Calculated properties

When V_O–N complex near the a-Hf0.5Zr0.5O2/a-SiO2 interface (1.2 Å into the amorphous Hf0.5Zr0.5O2 from interface 1) is calculated with HISS (remark: one site in one model; a metastable level in HSE06; the same calculation in HSE06 missed its lab check), the defect level (0/-1) above E_V of a-Hf0.5Zr0.5O2 is 2.66 eV.